DFT results

We ran PBEsol ΔSCF on r2SCAN+rVV10 geometries on a surface Cu atom (bonded to H and 9 Cu, and to Si of the adsorbate; 0.2 Å above the adsorbate-free surface's top heavy atom) beside the adsorbed product of the step SiH2* → SiH* + H* (earlier: SiH4 dissociates at its bond to H, then the fragment gives H to the face) on uncovered (111) face of copper (at a coverage of 1.14/nm²) (remark: its lab check passed, but had no case like this; the product may have lower forms) and found that its Cu 2p3/2 binding energy (referenced to the Fermi level, calibrated to one measured line) is 932.74 eV and its XPS chemical shift of Cu 2p3/2 from the substrate component is -0.07 eV.